When the gas-phase ion-pair formation e⁻ + CrO2H(NMe2) → CrO2H⁻ + NMe2⁺ (rearranged) + e⁻ is calculated with B2GP-PLYP-D3(BJ)//ωB97X-D3(BJ) (remark: not checked against measurements; the double hybrid and the other functionals disagree), the minimum energy thermochemically required for the reaction at 0 K is 7.55 eV.
We ran ωB97M-V//ωB97X-D3(BJ) on the gas-phase dissociative ionization e⁻ + HfCp(NMe2)2 → HfCp(NMe2) + NMe2⁺ (rearranged) + 2 e⁻ (remark: not checked against measurements; spin-contaminated) and found that its minimum energy thermochemically required for the reaction at 0 K is 9.63 eV.
We ran ωB97M-V//ωB97X-D3(BJ) on the gas-phase dissociative ionization e⁻ + CoF(iPr-amd) → Co(iPr-amd)⁺ + F + 2 e⁻ (iPr-amd: N,N'-diisopropylacetamidinato) (remark: not checked against measurements) and found that its minimum energy thermochemically required for the reaction at 0 K is 11.48 eV.
We ran CCSD(T)//ωB97X-D3(BJ) on the gas-phase dissociative electron attachment e⁻ + SeMe(tBu) → Se(tBu) + CH3⁻ (remark: not checked against measurements) and found that its minimum energy thermochemically required for the reaction at 0 K is 2.60 eV.
We ran CCSD(T)//ωB97X-D3(BJ) on the gas-phase dissociative ionization e⁻ + Sn(vinyl)3 → Sn(vinyl)2⁺ + C2H3 + 2 e⁻ (remark: not checked against measurements) and found that its minimum energy thermochemically required for the reaction at 0 K is 9.70 eV.
We ran ωB97M-V//ωB97X-D3(BJ) on the gas-phase dissociative electron attachment e⁻ + YEt2(OH) → YEt(OH) + C2H5⁻ (remark: not checked against measurements) and found that its minimum energy thermochemically required for the reaction at 0 K is 3.01 eV.
When the gas-phase ion-pair formation e⁻ + Cr(CO)5(NH3) → Cr(CO)4(NH3)⁻ + CO⁺ + e⁻ is calculated with r²SCAN-D4//ωB97X-D3(BJ) (remark: not checked against measurements), the minimum energy thermochemically required for the reaction at 0 K is 14.16 eV.
We ran ωB97M-V//ωB97X-D3(BJ) on the gas-phase dissociative electron attachment e⁻ + Co(CO)(NO)(thf) → Co(CO)(thf)⁻ (as loosely held pieces) + NO (thf: tetrahydrofuran) (remark: not checked against measurements; the double hybrid and the other functionals disagree; spin-contaminated) and found that its minimum energy thermochemically required for the reaction at 0 K is 2.03 eV.